Simulation summary

AlTlBi2 [No. 122] / PET-MAD-S 1.6 (machine-learned potential) / E_f 0.09 eV atom⁻¹
Ga7NSb6 [No. 119] / r2SCAN+SOC / density of states within about 0.4 eV of the Fermi energy 0.098 states/eV per atom
Zr3RhAl3Ge2 [No. 189] / PET-OMat-S (machine-learned potential) / arithmetic mean of the Voigt and Reuss shear moduli 47.43 GPa / VRH Young's modulus 126.0 GPa / c11 161.8 GPa / c12 101.7 GPa / c13 97.93 GPa / c33 185.3 GPa
CuMgBi [No. 12] / PBEsol / mean distance d_avg of the 10 nearest atoms from the Cu site 2.924 Å
ThSi2-type barium digermanide [No. 141] / WC / density of states within about 0.2 eV of the Fermi energy 0.371 states/eV per atom
BaSr2MgO [No. 123] / HSE06 / calculated Eg 0.00 eV
SrCaAs2 [P-6m2] / BEEF-vdW / maximum zone-centre vibrational frequency of the computational cell 211.8 cm^-1
SrCa2Zn2 [Cmmm] / r2SCAN / E_f -0.19 eV atom⁻¹